PBEsol run on polar orthorhombic HfO2 (space group 29) with cation-site Ba at 3.12% and compensating O vacancies on 1.56% of the O sublattice, (001) film at +3% biaxial strain, one quasi-random Hf31BaO63 cell, single domain, axis 1 the long one and 3 along the polarization as counted from fluorite (remark: not checked against measurements) finished: elastic constant C11 = -6 GPa, elastic constant C22 = 280 GPa, elastic constant C33 = 280 GPa, elastic constant C23 = 60 GPa, elastic constant C13 = -31 GPa, elastic constant C12 = -45 GPa
r²SCAN+rVV10 run on polar orthorhombic HfO2 (space group 29) with cation-site Al at 6.25% and compensating O vacancies on 1.56% of the O sublattice, (111) film at +2% biaxial strain, one quasi-random Hf30Al2O63 cell, single domain, axis 1 the long one and 3 along the polarization as counted from fluorite (remark: not checked against measurements) finished: elastic constant C11 = 299 GPa, elastic constant C22 = 381 GPa, elastic constant C33 = 381 GPa, elastic constant C23 = 131 GPa, elastic constant C13 = 79 GPa, elastic constant C12 = 126 GPa
HSE06 run on wurtzite AlN doped with 25% La on the cation sites, stress-free, one quasi-random Al36La12N48 cell, single domain (remark: not checked against measurements) finished: elastic constant C11 = 250 GPa, elastic constant C12 = 115 GPa, elastic constant C13 = 100 GPa, elastic constant C33 = 273 GPa, elastic constant C44 = 69 GPa
HSE06 run on wurtzite GaN with In on 25% of the cation sites, stress-free, one quasi-random Ga36In12N48 cell, single domain (remark: not checked against measurements) finished: elastic constant C11 = 323 GPa, elastic constant C12 = 127 GPa, elastic constant C13 = 98 GPa, elastic constant C33 = 345 GPa, elastic constant C44 = 86 GPa
r2SCAN run on w-GaN:Sc with Sc at 25% of cation sites, filling adjacent (0001) cation layers successively, stress-free, Ga36Sc12N48 cell, single domain (remark: not checked against measurements) finished: elastic constant C11 = 309 GPa, elastic constant C12 = 119 GPa, elastic constant C13 = 105 GPa, elastic constant C33 = 320 GPa, elastic constant C44 = 55 GPa
r2SCAN run on polar orthorhombic (Pca21) Hf0.5Zr0.5O2 with Al on 6.25% of the cation sites and compensating vacancies on 1.56% of the O sites, (001) film at -1% biaxial strain, one quasi-random Hf15Zr15Al2O63 cell, single domain, axis 1 the long one and 3 along the polarization as counted from fluorite (remark: not checked against measurements) finished: elastic constant C11 = 348 GPa, elastic constant C22 = 398 GPa, elastic constant C33 = 411 GPa, elastic constant C23 = 139 GPa, elastic constant C13 = 101 GPa, elastic constant C12 = 147 GPa
r2SCAN run on Y- and W-codoped o-ZrO2 (Pca2₁), Y at 12.5% and W at 6.25% of the cation sublattice, stress-free, one quasi-random Zr26Y4W2O64 cell, single domain, axis 1 the long one and 3 along the polarization as counted from fluorite (remark: not checked against measurements) finished: elastic constant C11 = 287 GPa, elastic constant C22 = 344 GPa, elastic constant C33 = 349 GPa, elastic constant C23 = 114 GPa, elastic constant C13 = 83 GPa, elastic constant C12 = 107 GPa
HSE06 run on polar orthorhombic ZrO2 doped with 12.5% Ce (cation-site basis), dopant-ordered by filling adjacent cation planes perpendicular to the Pca2_1 c axis in turn, stress-free, Zr28Ce4O64 cell, single domain, axis 1 the long one and 3 along the polarization as counted from fluorite (remark: not checked against measurements) finished: elastic constant C11 = 320 GPa, elastic constant C22 = 397 GPa, elastic constant C33 = 393 GPa, elastic constant C23 = 137 GPa, elastic constant C13 = 100 GPa, elastic constant C12 = 131 GPa
LDA run on wurtzite GaN doped with 4.17% Nd on the cation sites, stress-free, one quasi-random Ga46Nd2N48 cell, single domain (remark: not checked against measurements) finished: elastic constant C11 = 339 GPa, elastic constant C12 = 136 GPa, elastic constant C13 = 106 GPa, elastic constant C33 = 372 GPa, elastic constant C44 = 87 GPa
HSE06 run on wurtzite GaN co-doped with Ca (16.7% of cation sites) and Ge (16.7% of cation sites), stress-free, one quasi-random Ga32Ca8Ge8N48 cell, single domain (remark: not checked against measurements) finished: elastic constant C11 = 279 GPa, elastic constant C12 = 119 GPa, elastic constant C13 = 97 GPa, elastic constant C33 = 282 GPa, elastic constant C44 = 77 GPa
r²SCAN+rVV10 run on wurtzite Zn0.67Mg0.33O doped with 8.33% Sr on the cation sites, stress-free, one quasi-random Zn28Mg16Sr4O48 cell, single domain (remark: not checked against measurements) finished: elastic constant C11 = 181 GPa, elastic constant C12 = 113 GPa, elastic constant C13 = 99 GPa, elastic constant C33 = 166 GPa, elastic constant C44 = 38 GPa
PBEsol run on polar orthorhombic (Pca21) ZrO2 with N on 3.12% of the anion sites and F on 3.12% of the anion sites, stress-free, Zr32O60N2F2 cell, single domain, axis 1 the long one and 3 along the polarization as counted from fluorite (remark: not checked against measurements) finished: elastic constant C11 = 367 GPa, elastic constant C22 = 374 GPa, elastic constant C33 = 373 GPa, elastic constant C23 = 129 GPa, elastic constant C13 = 113 GPa, elastic constant C12 = 146 GPa
PBEsol run on wurtzite GaN co-doped with Zn (8.33% of cation sites) and Hf (8.33% of cation sites), (0001) film at -2% biaxial strain, one quasi-random Ga40Zn4Hf4N48 cell, single domain (remark: not checked against measurements) finished: elastic constant C11 = 338 GPa, elastic constant C12 = 156 GPa, elastic constant C13 = 113 GPa, elastic constant C33 = 360 GPa, elastic constant C44 = 74 GPa
PBEsol run on wurtzite GaN co-doped with Mg (25% of cation sites) and Ge (25% of cation sites), stress-free, one quasi-random Ga24Mg12Ge12N48 cell, single domain (remark: not checked against measurements) finished: elastic constant C11 = 293 GPa, elastic constant C12 = 114 GPa, elastic constant C13 = 89 GPa, elastic constant C33 = 310 GPa, elastic constant C44 = 81 GPa
LDA run on polar orthorhombic ZrO2 (space group 29) with cation-site La at 12.5% and compensating O vacancies on 3.12% of the O sublattice, stress-free, one quasi-random Zr28La4O62 cell, single domain, axis 1 the long one and 3 along the polarization as counted from fluorite (remark: not checked against measurements; the polar phase is strongly distorted) finished: elastic constant C11 = 318 GPa, elastic constant C22 = 391 GPa, elastic constant C33 = 376 GPa, elastic constant C23 = 149 GPa, elastic constant C13 = 121 GPa, elastic constant C12 = 135 GPa
HSE06 run on wurtzite AlN co-doped with Zn (16.7% of cation sites) and Ge (16.7% of cation sites), stress-free, one quasi-random Al32Zn8Ge8N48 cell, single domain (remark: not checked against measurements) finished: elastic constant C11 = 371 GPa, elastic constant C12 = 132 GPa, elastic constant C13 = 102 GPa, elastic constant C33 = 376 GPa, elastic constant C44 = 106 GPa